Calculated properties

HSE06 run on trigonal Fe2Al3 (P-3m1), constrained to the Fe2Ga3 lattice finished: net magnetic moment μ = 1.0 Bohr magnetons per atom
optB88-vdW run on tetragonal FeGa2Te4 (P-42m) (remark: not the ground state) finished: net magnetic moment μ = 0.6 Bohr magnetons per atom